First-principles data

At the r2SCAN, harmonic level, K2HI2O6Cl (Pca21) shows a r²SCAN average force constant of iodine of 610 N/m.